{"formula": "OH-terminated amorphous HfO2 (6.7 OH nm⁻²)", "case": "reaction SiH3Cl → SiH3* + Cl*, slab cell with a surface area of 1.19 nm²", "xc": "HSE06-D3(BJ)//r2SCAN+rVV10", "remark": "not checked against measurements; one patch of a glass that a learned potential made; other bonds change too", "ΔEr for forming the adsorbed products from the non-interacting reactants [eV]": -1.63}
{"formula": "bare TiN(100)", "case": "bis(ethylcyclopentadienyl)ruthenium adsorbed on a full inhibitor layer of phenylphosphonic acid (bound by PhPO3H2 → PC6H6O3* + ½ H2; 4.5 per nm²), less one molecule per cell,, 1.78 nm² cell", "xc": "transition-state theory on optB88-vdW//r2SCAN+rVV10", "remark": "not checked against measurements; with estimated vibrations", "Arrhenius activation energy for molecular desorption (250 °C) [eV]": 0.83, "lg(k_des/s⁻¹), molecular desorption, T = 150 °C": 8.3, "lg(k_des/s⁻¹), molecular desorption, T = 250 °C": 10.2, "lg(k_des/s⁻¹), molecular desorption, T = 350 °C": 11.5}